First-principles data

1. BeAl3SiN5 [P1]: DFT-r2SCAN net magnetic moment μ 0.0 μB/atom
2. Tl2CdSnSe4 [I-42m, tetragonal]: DFT-r2SCAN net magnetic moment μ 0.0 μB/atom
3. GdCo4B4 [P42/nmc, tetragonal]: DFT-PBE net magnetic moment μ 0.8 μB/atom
4. Na4BaP2 [R-3m, rhombohedral]: LAK net magnetic moment μ 0.0 μB/atom
5. Cr3O8 [P-3, trigonal]: DFT-r2SCAN net magnetic moment μ 0.0 μB/atom
6. SrAgSb [P63/mmc, hexagonal]: DFT-PBE net magnetic moment μ 0.0 μB/atom
7. MnFe2GaN4 [I-42m, tetragonal]: DFT-r2SCAN net magnetic moment μ 0.0 μB/atom
8. CoIr2Zn5 [Pbam]: r²SCAN+rVV10 net magnetic moment μ 0.1 μB/atom
9. MgTiWB6 [R3m, rhombohedral]: DFT-PBE net magnetic moment μ 0.0 μB/atom
10. Cs2ZnSn [Pmma, orthorhombic]: DFT-r2SCAN net magnetic moment μ 0.0 μB/atom
11. Al(CO3)F [P-62c, hexagonal]: DFT-HSE06 net magnetic moment μ 0.0 μB/atom
12. KVFeAs2 [I-4m2, tetragonal]: DFT-r2SCAN (remark: the magnetic order is undecided) net magnetic moment μ 0.4 μB/atom
13. Ni4BeAlSi4 [P-3m1, trigonal]: DFT-r2SCAN net magnetic moment μ 0.0 μB/atom
14. CuScSiSe4 [I-4, tetragonal]: r²SCAN+rVV10 net magnetic moment μ 0.0 μB/atom
15. SrFe2Sb2 [I4/mmm, tetragonal]: DFT-r2SCAN net magnetic moment μ 0.0 μB/atom
16. NdTaO4 [P21/c, monoclinic]: r²SCAN+rVV10 (remark: 4f moments left out) net magnetic moment μ 0.0 μB/atom
17. LiVIr2 [Fm-3m, cubic]: DFT-r2SCAN net magnetic moment μ 0.0 μB/atom
18. Sr2MnTeO6 [I4/m, tetragonal]: r²SCAN+U net magnetic moment μ 0.0 μB/atom
19. VHPO4 [Cmc21, orthorhombic]: r²SCAN+U net magnetic moment μ 0.0 μB/atom
20. KBa2Ta3O10 [Amm2, orthorhombic]: r²SCAN+rVV10 net magnetic moment μ 0.0 μB/atom
21. Cs3Co2S5 [C2/m, monoclinic]: DFT-r2SCAN net magnetic moment μ 0.0 μB/atom
22. AgAuBr4 [P21/c, monoclinic]: rev-vdW-DF2 net magnetic moment μ 0.0 μB/atom
23. CsSrBr3 [Cmcm, orthorhombic]: r²SCAN+rVV10 net magnetic moment μ 0.0 μB/atom
24. NaAlSiO4 [P-3, trigonal]: r²SCAN+U net magnetic moment μ 0.0 μB/atom